Sc₇In₃N₂ in Cmmm, no. 65, (010) slab by RPBE → adsorption energy of N by RPBE -1.16 eV
Ti₂NbC in C2/m, no. 12, (001) slab by RPBE → adsorption energy of N by RPBE -2.43 eV
Heusler Co₂TiGe, (110) slab by RPBE → adsorption energy of N by RPBE -1.38 eV
inverse perovskite Tm₃InN, (100) slab by RPBE → adsorption energy of N by RPBE -2.93 eV
Er3InN in Pm-3m, (100) surface by RPBE → adsorption energy of N by RPBE -2.84 eV
Tm₂Mn₂Co₁₅ in R3̄m, no. 166, (101̄1) slab by RPBE → adsorption energy of N by RPBE -0.66 eV
CaCu₄Ga₂ in I4/mmm, no. 139, (112) slab by RPBE (remark: relaxed again to a volume 8% larger than its try's) → adsorption energy of N by RPBE 0.65 eV
Re₂FeSi in Imm2, no. 44, (001) slab by RPBE → adsorption energy of N by RPBE -1.35 eV
Li₂Y₂Zn₁₅ in R3̄m, no. 166, (0001) slab by RPBE → adsorption energy of N by RPBE -0.71 eV
Sc₄SbS₃ in R3̄m, no. 166, (011̄8) slab by RPBE → adsorption energy of N by RPBE 0.19 eV
Sc₁₂ZrAl₃ in P4/mmm, no. 123, (001) slab by RPBE → adsorption energy of N by RPBE -3.30 eV
Sc₆In₂O in Fm3̄m, no. 225, (100) slab by RPBE → adsorption energy of N by RPBE -3.86 eV
EuCu₂Al₃ in P6/mmm, no. 191, (101̄0) slab by RPBE → adsorption energy of N by RPBE -0.75 eV
Zr₂TiC₃ in P3̄m1, no. 164, (101̄2) slab by RPBE → adsorption energy of N by RPBE -0.40 eV
Ti4NbN4 in I4/m, (001) surface by RPBE → adsorption energy of N by RPBE -2.26 eV
CoGeAs in Pmn2₁, no. 31, (110) slab by RPBE → adsorption energy of N by RPBE 0.92 eV
WRu₃ in P6̄m2, no. 187, (0001) slab by RPBE → adsorption energy of N by RPBE -0.90 eV
cubic Ti₂C, (100) slab by RPBE → adsorption energy of N by RPBE -3.38 eV
K₂Mo₃Se₁₈ in P2₁, no. 4, (100) slab by RPBE (remark: relaxed again to an a axis 7% longer than its try's) → adsorption energy of N by RPBE 2.32 eV
L12 Mn₃Ge in Pm3̄m, no. 221, (111) slab by RPBE (remark: relaxed again into space group P4mm) → adsorption energy of N by RPBE -1.00 eV
Zr₂PdGa₃ in Cm, no. 8, (001) slab by RPBE → adsorption energy of N by RPBE -1.23 eV
Ho4Ni3Zn in Pmm2, (001) surface by RPBE → adsorption energy of N by RPBE -1.20 eV
rock-salt LaS, (100) slab by RPBE → adsorption energy of N by RPBE 0.94 eV
LaSbTe in P4/nmm, no. 129, (001) slab by RPBE → adsorption energy of N by RPBE 2.00 eV